Computed values

HSE06@PBE gives kalsilite KAlSiO4 (P31c, #159) a theoretical smallest direct gap of 6.322 eV.
SevenNet-l3i5 (machine-learned potential) gives ScLaInAlO6 (R3, #146) a bulk modulus of 149 GPa.
GGA-PBE gives Tb2BiO2 (I4/mmm, #139) (biaxially strained by +3% in the (100) plane) a volume of 21.8 Å³ per atom.
r²SCAN predicts that La4Y2O9 (C2/m, #12) (biaxially strained by -0.75% in the (001) plane) has a hole mass (harmonic mean over directions) of 1.856 m_e, an energy relative to the unstrained cell of 1.510 meV/atom and a mean in-plane stress, positive in tension of -1.884 GPa.
AM05 gives Ge5Si3 (Cm, #8) (ε_[010] = -3%, uniaxial) a volume of 21.6 Å³ per atom.
WC predicts that Ta4CoNi3Si4 (Pm, #6) has a theoretical band gap of 0.00 eV.
MACE-MPA-0 (machine-learned potential) gives AgCuHgI4 (P222, #16) a volume of 38.0 Å³ per atom.
GGA-PBEsol predicts that AuPb4 (Ccce, #68) (keeping the AuSn4 lattice) has a theoretical band gap of 0.00 eV.